Calculated properties

formula & system & method & remark & result \\
\hline
aqueous equilibrium [CrO3F]⁻ + HF ⇌ [CrO2F2(OH)]⁻ & - & r2SCAN-D4/SMD//B3LYP-D4 with no outer waters & not checked against measurements, and ωB97M-V/SMD's mean absolute error on binding constants is 8.1 log units & log K value for the reaction at 25 °C -9.9 \\
the aqueous equilibrium [TeOF2(OH)3]⁻ + HF ⇌ [TeOF3(OH)2]⁻ + H2O & - & DLPNO-CCSD(T)/CBS//B3LYP-D4 plus ωB97M-V/SMD solvation with no outer waters & not checked against measurements, and ωB97M-V/SMD's mean absolute error on binding constants is 8.1 log units & log K value for the reaction at 25 °C 3.7 \\
reaction of [Sn(OH)$_{6}$]²⁻ with C$_{3}$H$_{4}$O$_{4}$ in water to give [Sn(C$_{3}$H$_{2}$O$_{4}$)(OH)$_{4}$]²⁻ plus 2 H$_{2}$O & ligand, in any protonation state: malonate & ωB97M-V/SMD//B3LYP-D4 with 12 explicit outer waters & not checked against measurements, and ωB97M-V/SMD's mean absolute error on binding constants is 1.8 log units & log K value for the reaction at 25 °C 10.8; standard-state reaction Gibbs free energy (25 °C) -61.4 kJ mol⁻¹ \\
aqueous equilibrium [Ta(O2)(OH)4(H2O)]⁻ + H2O2 ⇌ [Ta(O2)2(OH)2(H2O)]⁻ + 2 H2O & ligand, in any protonation state: peroxide & DLPNO-CCSD(T)/CBS//B3LYP-D4 plus ωB97M-V/SMD solvation with no outer waters & not checked against measurements, and ωB97M-V/SMD's mean absolute error on binding constants is 8.1 log units & log K value for the reaction at 25 °C 8.6 \\
reaction [Ge(H$_{3}$SiO$_{4}$)(OH)$_{3}$] + H$_{4}$SiO$_{4}$ ⇌ [Ge(H$_{3}$SiO$_{4}$)$_{2}$(OH)$_{2}$] + H$_{2}$O in aqueous solution & ligand, in any protonation state: silicate & PBE0-D3(BJ)/SMD//B3LYP-D4 with no outer waters & not checked against measurements, and ωB97M-V/SMD's mean absolute error on binding constants is 8.1 log units & log K value for the reaction at 25 °C 0.0 \\
reaction [MoO$_{3}$(C$_{2}$H$_{3}$O$_{2}$)(OH)]²⁻ + C$_{2}$H$_{4}$O$_{2}$ ⇌ [MoO$_{3}$(C$_{2}$H$_{3}$O$_{2}$)$_{2}$(H$_{2}$O)]²⁻ in aqueous solution & ligand, in any protonation state: acetate & LC-ωPBE-D3(BJ)/SMD//B3LYP-D4 with no outer waters & not checked against measurements, and ωB97M-V/SMD's mean absolute error on binding constants is 8.1 log units & log K value for the reaction at 25 °C 0.8 \\
[SbCl(OH)$_{5}$]⁻(aq) + Cl⁻(aq) + H⁺(aq) ⇌ [SbCl$_{2}$(OH)$_{4}$]⁻(aq) + H$_{2}$O & - & PBE0-D3(BJ)/SMD//B3LYP-D4 with no outer waters and a literature proton hydration energy & not checked against measurements, and ωB97M-V/SMD's mean absolute error on binding constants is 8.1 log units & log K value for the reaction at 25 °C 8.6 \\
aqueous-phase ligand substitution step [RuO(H$_{2}$O)$_{5}$]²⁺ + HF ⇄ [RuF(OH)(H$_{2}$O)$_{4}$]²⁺ + H$_{2}$O & - & ωB97M-V/SMD//B3LYP-D4 with 12 explicit outer waters & not checked against measurements, and ωB97M-V/SMD's mean absolute error on binding constants is 1.8 log units & log K value for the reaction at 25 °C -1.2; standard-state reaction Gibbs free energy (25 °C) 6.7 kJ mol⁻¹ \\
formation of [NbOF(OH)2(H2O)2] and H2O from [NbO(OH)3(H2O)2] and HF in aqueous solution & - & r2SCAN-D4/SMD//B3LYP-D4 with no outer waters & not checked against measurements, and ωB97M-V/SMD's mean absolute error on binding constants is 8.1 log units & log K value for the reaction at 25 °C 10.1 \\
complexation reaction [SiF$_{2}$(OH)$_{2}$] + HF → [SiF$_{3}$(OH)(H$_{2}$O)] in water & - & r2SCAN-D4/SMD//B3LYP-D4 with no outer waters & not checked against measurements, and ωB97M-V/SMD's mean absolute error on binding constants is 8.1 log units & log K value for the reaction at 25 °C 2.0 \\
aqueous conversion of [TaO(OH)$_{3}$(H$_{2}$O)$_{2}$] and C$_{6}$H$_{5}$NO$_{2}$ into [TaO(C$_{6}$H$_{4}$NO$_{2}$)(OH)$_{2}$(H$_{2}$O)] with elimination of 2 H$_{2}$O & ligand, in any protonation state: picolinate & ωB97M-V/SMD//B3LYP-D4 with no outer waters & not checked against measurements, and ωB97M-V/SMD's mean absolute error on binding constants is 8.1 log units & log K value for the reaction at 25 °C 8.1; standard-state reaction Gibbs free energy (25 °C) -46.5 kJ mol⁻¹ \\
solution-phase exchange [Sb(OH)$_{4}$]⁻ + C$_{2}$H$_{5}$NO$_{2}$ ⇄ [Sb(C$_{2}$H$_{4}$NO$_{2}$)(OH)$_{3}$]⁻ + H$_{2}$O (solvent: water) & ligand, in any protonation state: glycinate & r2SCAN-D4/SMD//B3LYP-D4 with 12 explicit outer waters & not checked against measurements, and ωB97M-V/SMD's mean absolute error on binding constants is 1.8 log units & log K value for the reaction at 25 °C -0.4 \\
the aqueous equilibrium [TaO(OH)3(H2O)2] + H2NSO3⁻ + H⁺ ⇌ [Ta(H2NSO3)(OH)4(H2O)] + H2O & ligand, in any protonation state: sulfamate & LC-ωPBE-D3(BJ)/SMD//B3LYP-D4 with no outer waters and a literature proton hydration energy & not checked against measurements, and ωB97M-V/SMD's mean absolute error on binding constants is 8.1 log units & log K value for the reaction at 25 °C 5.7 \\
the aqueous equilibrium [GeF(OH)3(H2O)] + HF ⇌ [GeF2(OH)2(H2O)2] & - & r2SCAN-D4/SMD//B3LYP-D4 with 12 explicit outer waters & not checked against measurements, and ωB97M-V/SMD's mean absolute error on binding constants is 1.8 log units & log K value for the reaction at 25 °C 0.6 \\
reaction [VO(OH)$_{3}$] + HF ⇌ [VOF(OH)$_{2}$] + H$_{2}$O in aqueous solution & - & PBE0-D3(BJ)/SMD//B3LYP-D4 with no outer waters & not checked against measurements, and ωB97M-V/SMD's mean absolute error on binding constants is 8.1 log units & log K value for the reaction at 25 °C 4.4 \\
aqueous complexation equilibrium VO$_{2}$(H$_{2}$O)$_{4}$⁺ + C$_{2}$H$_{2}$O$_{4}$ = VO(C$_{2}$HO$_{4}$)(OH)(H$_{2}$O)$_{2}$⁺ + 2 H$_{2}$O & ligand, in any protonation state: oxalate & r2SCAN-D4/SMD//B3LYP-D4 with 12 explicit outer waters & not checked against measurements, and ωB97M-V/SMD's mean absolute error on binding constants is 1.8 log units; a species often fell apart among outer waters & log K value for the reaction at 25 °C 0.1 \\